crystal	system	functional	remark	⁶⁷Zn NMR quadrupolar coupling parameter C_Q [MHz]
a-InGaZnO₄ (cooling rate 270 K/ps)	Zn atom (bonded to 4 O; 3.74 Å from the defect) at an O vacancy (charge 0; the missing O was bonded to 1 In and 2 Zn; nearest metals Zn at 1.4 Å, In at 1.7 Å, Zn at 1.8 Å, In at 3.2 Å and Zn at 3.5 Å)	HSE06 on r2SCAN geometries	such values missed their lab check; a learned potential made the glass; the structure isn't a minimum in HSE06	22.3
amorphous 1:3:2 indium-gallium-zinc oxide	Zn atom (bonded to 4 O at 1.92 to 2.11 Å), quenched structure 2, no defects	r2SCAN with semicore states	such values missed their lab check; a learned potential made the glass	29.1